## titanium vanadium manganese sulfide (TiVMn₂S₈) [P1̄, No. 2], P1̄ ordered phase, 67% dissimilar pairs
HSE results
N(E) within ~0.4 eV of E_F: 0.091 states/eV per atom
spin polarisation in the vicinity of the Fermi level: 84.65 %
maximum site-projected spin moment: 3.407 μ_B

## Mo₄Ru₂NiAl₉ intermetallic [P4mm, No. 99]
optB86b-vdW results
N(E) within ~0.4 eV of E_F: 0.527 states/eV per atom